Calculated properties

Ca2MgAg4Al3 (P-4m2) by PET-OMat-S (machine-learned potential) → elastic constant C44 22.11 GPa, Poisson's ratio (Hill average) 0.394